{"formula": "post-reaction complex for the gas-phase ligand metathesis MoO2F2 + AlI3 → MoO2FI + AlFI2", "case": "singlet state", "xc": "ωB97X-D3(BJ)", "S − S(separated reactants) at 298 K and 1 bar [J/(mol K)]": -173.4, "length of the additional O-Al bond between the two reactants [angstrom]": 1.88, "Mayer bond order for the additional inter-reactant O-Al bond": 0.64, "net Hirshfeld charge on the first reactant moiety [e]": -0.07}
{"formula": "gas-phase reaction SnMe3(OEt) → SnMe3(OH) + C2H4", "xc": "PBE0-D3(BJ)", "remark": "not checked against measurements", "one-step enthalpy of the transition state relative to the reactants at 298 K [kJ mol⁻¹]": 248.6, "one-step activation entropy at 298 K and 1 bar [J/(mol K)]": 5}